r2SCAN+rVV10 predicts that K2S4SmY (P2/m) has a volume of 26 Å3/atom.
r2SCAN+rVV10 predicts that C16H28Cu4I4N4O2S2 (P-1) has a modulus of elasticity in shear of 6.2 GPa, a modulus of elasticity of 16.2 GPa, a lateral contraction ratio ν of 0.30, a mass density of 2.64 g cm⁻³, a bulk modulus under hydrostatic loading of 13.4 GPa and a universal anisotropy factor A_U of 1.6.